Computed values

Calculations on Li2CrW2O8 [P-1] (gap: HSE06, wavelength: 207, period: 107, width: 32, height: 161) with Meep, on r2SCAN+U with the gap of HSE06 yield a wire-grid extinction ratio (ER) at λ = 207 nm of 40.4 dB and a wire-grid transmittance T at λ = 207 nm of 28 %.